Computed values

TASK run on regular C-C bond with added H and OH near the interface of SiO2 on the polar faces of 4H-SiC (model 4), interface 1 (SiO₂ on the silicon face, (0001), of 4H-SiC), 1.1 Å into the 4H-SiC (remark: one site in one model; a lower structure may be missing; the defect moves or rebonds away from this site; its depth differs with its charge; the same calculation in HSE06 missed its lab check) finished: position of the +1/0 charge transition level relative to the valence-band maximum of 4H-SiC = 0.69 eV